First-principles data

rhombohedral Co2IrSc4(0001) surface (#166), 14.2-Å-thick slab by r²SCAN -> work function 2.88 eV
trigonal In3SSeTe (#156), neutral Se-site vacancy (V_{Se}) (site 2 of 2), 36-atom host supercell by HSEsol -> computed widest gap near the Fermi level 0.762 eV, computed gap between filled and empty levels 0.762 eV
orthorhombic Co4MnSn6V (#71) by GGA-PBEsol -> volume 17.3 Å³/atom
monoclinic IrPZr2(001) surface (#11), 21.2-Å-thick slab by DFT-LDA -> work function 2.23 eV
orthorhombic Pb4S7Sn3 (#44), neutral antisite Sn on the S sublattice (Sn_{S}) (site 3 of 7), 28-atom host supercell by GGA-PBEsol -> computed gap between filled and empty levels 0.000 eV
monoclinic GeS2Se2Sn (#8), 2D sheet, 1 layer thick by PBEsol+D3(BJ) -> computed smallest direct gap 0.504 eV
orthorhombic AlGaPdRu (#47), neutral antisite Ru on the Al sublattice (Ru_{Al}), 32-atom host supercell by r²SCAN -> mean outward shift of the defect site's first shell of neighbours 0.048 Å, largest shift of a host atom 0.080 Å
InPtY2, slab cut parallel to the (110) plane, about 10 Å thick, orientation given in the ordered crystal's axes, with cadmium in place of the outermost indium by GGA-PBEsol -> density of states within about 0.2 eV of the Fermi level 0.785 states/eV per atom